Simulation summary

Calculations on cubic BaSrZrSnO6 (F-43m, cubic) with DFT-PBEsol yield a volume of 14.0 Å^3/atom. Calculations on rhombohedral AuGaSTe (R3m, rhombohedral) with DFT-PBE yield a volume of 27.0 Å^3/atom. Calculations on ScB5As6 (Amm2) with GFN1-xTB (tight binding) yield a volume of 13.4 Å^3/atom. Calculations on orthorhombic CaZrGa2Pb2 (Amm2, orthorhombic) with DFT-PBE yield a volume of 25.5 Å^3/atom. Calculations on CuAu-ordered Ga2AsSb (P-4m2) (-1% uniaxial strain along [001]) with DFT-PBEsol yield a volume of 25.5 Å^3/atom. With DFT-PBEsol, we obtain for trigonal Cd2AsCl (P3m1, trigonal) (uniaxial [0001] strain of +1%) a volume of 28.9 Å^3/atom. With DFT-PBE, we obtain for trigonal LuYO3 (P3m1, trigonal) (uniaxial [11-20] strain of +0.5%) a volume of 13.4 Å^3/atom. Calculations on orthorhombic ordered NiGe0.5Si0.5 (Pmn21, orthorhombic) (biaxially strained by -1% in the (010) plane) with DFT-PBEsol yield a volume of 12.3 Å^3/atom.